Calculated properties

With r²SCAN+rVV10, we obtain for MoO2Cl2 adsorbed on Mo(110)-(2×1)-O with 0.5 ML O in threefold hollows (molecular adsorption, coverage 0.89 nm⁻²) (remark: partly dissociated, with a bond stretched by over 18%) a shortest bond from adsorbate Mo to surface Mo of 2.63 Å, a shortest bond from adsorbate O to surface Mo of 2.04 Å, a shortest bond from adsorbate Mo to surface O of 2.10 Å, a largest change in Mo-O bond length on adsorption of 0.393 Å and a largest change in Mo-Cl bond length on adsorption of 0.023 Å.
Calculations on MoO2(HCl)N adsorbed on the Mo/N-terminated (001) surface of β-Mo2N with rev-vdW-DF2 (remark: some starts fell apart, so it may be short-lived) yield a shortest bond from adsorbate Mo to surface Mo of 2.62 Å, a shortest bond from adsorbate N to surface Mo of 2.10 Å, a shortest bond from adsorbate O to surface Mo of 2.01 Å, a Mo-Cl bond length within the adsorbate of 2.87 Å, a Cl-H bond length within the adsorbate of 1.30 Å and a Mo-N bond length within the adsorbate of 1.83 Å.